{"compound": "LaF3 (0001)", "system": "reaction La(HCOO)* + 2 F* → La vacancy + LaF2(HCOO)(g) at a top La atom (originally bonded to 9 F), surface unit cell of 1.33 nm²", "method": "RPBE//r2SCAN+rVV10", "remark": "not checked against measurements", "energy required for desorption of the etch product [eV]": 2.61}
{"compound": "amorphous HfO2 (6.7 F nm⁻²)", "system": "reaction Hf(acac)* + 3 F* → Hf vacancy + HfF3(acac)(g) at a top Hf atom (originally bonded to 5 F and 1 O), surface unit cell of 1.19 nm²", "method": "RPBE//r2SCAN+rVV10", "remark": "not checked against measurements; a state may be metastable; one patch of a glass that a learned potential made; the surface is metastable, as it has a lower form", "energy required for desorption of the etch product [eV]": 1.42}